Simulation summary

## monoclinic ordered Ta₀.₅Nb₀.₅C in C2/m
DFT (PBEsol) results
density of states within about 0.2 eV of the Fermi energy: 0.347 states/eV per atom